First-principles data

1. slab of hexagonal wurtzite ZnO(0001) in contact on both sides with the N-terminated surface of short-circuited MoN(0001) electrodes, t<sub>FE</sub> = 8 cation layers, MoN (NiAs type) strained to match the FE, single domain, abrupt metal/FE interfaces: RPBE on r²SCAN+rVV10 geometries (remark: not checked against measurements; an electrode reconstructed; carriers spilled into the film in r2SCAN+rVV10, so barriers and fields reflect a pinned band edge, not the interface) internal electric field along the film normal (positive along the polarization) -2.7 MV/cm
2. amorphous InGaZnO4 of low density (5.53 g/cm³), O atom (bonded to 1 In and 3 Zn; 3.05 Å from the defect) at two interstitial H from a split H2 (charge 0; as one H on metal and a hydroxyl; the metals nearest to either H are Zn at 1.7 Å, Zn at 1.7 Å, Zn at 2.3 Å, Ga at 2.4 Å and Ga at 2.6 Å): HSE06 on r²SCAN geometries (remark: such values missed their lab check; a learned potential made the glass) nuclear quadrupole coupling constant C_Q of ¹⁷O 2.70 MHz
3. BAs [F-43m], Ti on B's site at the coherent twin boundary on (111), a rotation twin, charge +1, relative to its site in the bulk on the polar fault's lower-energy side: r²SCAN (VASP) (remark: not checked against measurements; uncertain by about 0.005 eV from the potential step across the fault) relative energy of the site in a hexagonally stacked layer 1.1 Å from the fault centre towards the anion-terminated face 0.139 eV, segregation energy in a cubic-stacked layer 1.7 Å from the fault centre towards the cation face -0.282 eV, relative energy of the site in a cubic-stacked layer 3.8 Å from the fault centre towards the anion-terminated face 0.052 eV, segregation energy in a cubic-stacked layer 4.5 Å from the fault centre towards the cation face 0.043 eV, relative energy of the site in a cubic-stacked layer 6.6 Å from the fault centre towards the anion-terminated face 0.001 eV
4. hexagonal lanthanum(III) oxide, substitutional Zn on the La site, charge -2, spin 1/2, about Cs symmetry, nucleus: O with 4 La at 2.35 to 2.41 Å, 3.75 Å from the atom with the most spin: HSE06 (remark: this charge is never the stable one) smallest-magnitude principal value of the ¹⁷O hyperfine tensor -3.70 MHz, principal component of A(¹⁷O) with the second-largest magnitude -3.72 MHz, largest-magnitude principal value of the ¹⁷O hyperfine tensor -14.1 MHz, core contribution to the ¹⁷O Fermi contact term 2.70 MHz
5. combined attack of HF and H<sub>3</sub>O⁺ on a Ti(OH)F<sub>2</sub>-OTi(OH)<sub>3</sub> cluster representing TiO<sub>2</sub> with Ti–O bond rupture in aqueous medium, pathway with the new ligand coordinating to the metal first, 3 additional explicit waters, preformed etchant complex at 1 mol/L: ωB97M-V/SMD//B3LYP-D4 (remark: this method missed its lab check; includes the metal's uptake of water; the metal may hold too few waters; forms with a further bridge, which can be much lower, were left out) free energy of the pre-reaction complex with respect to the isolated reactants at 25 °C -53.0 kJ/mol, Gibbs energy of activation for TS1 measured from the separated reactants (Ti-F formation and H transfer, 25 °C) -29.7 kJ/mol, Gibbs free energy at 25 °C of intermediate Int1 (after the metal binds a new ligand other than water, before bond cleavage) referenced to the infinitely separated reactants -92.0 kJ/mol, ΔG(TS2, 2 H transfers) vs. separated reactants at 25 °C -43.3 kJ/mol, G(INT2) − G(separated reactants) at 25 °C (bond intact, new non-aqua ligand on the metal) -76.3 kJ/mol, TS3 free energy vs. free reactants (Ti-O bond rupture, 25 °C) -35.0 kJ/mol
6. HfO<sub>2</sub>:(Al,W) in the polar Pca2₁ phase, on 12.5% and 6.25% of cation sites respectively, stress-free, one Hf<sub>26</sub>Al<sub>4</sub>W<sub>2</sub>O<sub>64</sub> SQS, monodomain, 1 = long axis, 3 = polarization direction with fluorite as the nonpolar reference: PBEsol (remark: not checked against measurements) C11 232 GPa, C22 336 GPa, C33 354 GPa, C23 108 GPa, C13 56 GPa, C12 83 GPa
7. clean Si-Co-Si trilayer-terminated CoSi<sub>2</sub>(111), Cl atom (bonded to Mo, and to Si of the surface; one of 2 alike) of intact adsorbed MoOCl4, surface coverage 0.91 nm⁻²: PBEsol ΔSCF on r²SCAN+rVV10 geometries (remark: not checked against measurements; partly dissociated, with a bond stretched by over 18%; at best metastable, as a reacted form is lower) Cl 2p3/2 binding energy shift relative to Cl bonded to Mo in gas-phase MoOCl<sub>4</sub> (work function of the adsorbate-free surface added) -1.82 eV
8. Ca on Ga's site with added H near the interface of Si3N4 on the polar faces of GaN, 3.0 Å deep in GaN, interface 1, Ga-face (0001) GaN/Si<sub>3</sub>N<sub>4</sub>: r2SCAN (remark: one site in one model; its depth differs with its charge; not checked against measurements) passivation energy ΔE<sub>pass</sub> w.r.t. molecular H<sub>2</sub> at E<sub>F</sub> − E<sub>VBM</sub> = E<sub>g</sub>/2 in GaN (< 0 if exothermic) -1.25 eV
9. adsorbate-free InAs(110), reaction TiCl4 → TiCl3* + Cl* (dissociative adsorption), 1.57 nm² supercell: r²SCAN+rVV10 net charge of the reacting In atom from Bader analysis of the transition state 1.00 e, net charge of the reacting As atom from Bader analysis of the transition state -0.92 e, net charge of the reacting Ti atom from Bader analysis of the transition state 1.89 e, net charge of the reacting Cl atom from Bader analysis of the transition state -0.65 e
10. gaseous BMe2(OiPr), name: isopropoxydimethylborane: binary-encounter-Bethe (BEB) theory on G0W0 levels//ωB97X-D3(BJ) (remark: not checked against measurements) k<sub>ion</sub> (Maxwellian electrons, k<sub>BT</sub> = 2 eV) 2.5e-16 m³/s, k<sub>ion</sub> (Maxwellian electrons, k<sub>BT</sub> = 3 eV) 2.6e-15 m³/s, k<sub>ion</sub> (Maxwellian electrons, k<sub>BT</sub> = 5 eV) 2e-14 m³/s, k<sub>ion</sub> (Maxwellian electrons, k<sub>BT</sub> = 10 eV) 1.2e-13 m³/s
11. Hf<sub>0.5</sub>Zr<sub>0.5</sub>O<sub>2</sub> (polar orthorhombic Pca2₁) doped with Sr on 3.12% of the cation sublattice and charge-balanced by vacancies on 1.56% of O sites, (111)-oriented film at +3% biaxial strain, single Zr<sub>16</sub>Hf<sub>15</sub>SrO<sub>63</sub> special quasirandom structure, lowest unconstrained polarization-switching path found for 32 formula units: r²SCAN+rVV10 (remark: the saddle is unconfirmed) transition-state volume per cation 34.48 Å³, theoretical band gap (at the transition state) 4.44 eV
12. monoclinic HfO2 [P21/c], Sr on Hf's site next to W on Hf's site, charge -2, spin 1, about C1 symmetry, nucleus: O with 2 Hf at 2.04 to 2.09 Å and 1 W at 2.08 Å, 2.08 Å from the atom with the most spin: r²SCAN on HSE06 geometries (remark: in a test radical the isotropic part was over 25% off the all-electron value) Fermi contact hyperfine coupling a<sub>iso</sub> of ¹⁷O -1.76 MHz, axial component of the ¹⁷O hyperfine tensor, (A∥ − A<sub>iso</sub>)/2 -2.34 MHz
13. cubic Pt (platinum) [Fm-3m], non-close-packed step running along [11-2] on the (111) surface, obtained from the unreconstructed stepped (354) surface with single-layer steps and 11.1 Å terraces: r²SCAN+rVV10 on rescaled PBEsol geometries (remark: such dipoles came out smaller than the few measured ones) step dipole per period along the edge (positive values lower the work function) 0.285 D
14. second TS in HF-induced cleavage of the Sc-O bond of Sc(OH)<sub>2</sub>(H<sub>2</sub>O)-OSi(OH)<sub>3</sub> in water (cluster model of an Sc silicate), 3 further explicit waters, etchant at 1 mol/L, a path on which the metal first binds the new group; at this point: Sc-O breaks: B3LYP-D4/C-PCM Sc–O distance to the leaving group 2.910 Å, unsigned wavenumber of the imaginary mode 97 cm-1
15. α-PdCl<sub>2</sub> (110) surface, ligand transfer Cl* + Hacac → acac* + HCl, which hands acac to a top Pd atom (originally bonded to 4 Cl), 1.55 nm² supercell: r²SCAN+rVV10 (remark: not checked against measurements; the product has a lower form) energy change of reaction, separated reactants to products after desorption 2.05 eV, E<sub>des</sub> of the gaseous product 0.24 eV
16. Mo(CO)* on tetragonal MoSi<sub>2</sub>(110) (Mo/Si termination): rev-vdW-DF2 (remark: this method missed its lab check; some starts fell apart, so it may be short-lived) ΔE<sub>f</sub> [Mo(s), CH<sub>4</sub>(g), H<sub>2</sub>O(g), H<sub>2</sub>(g) reference] 2.68 eV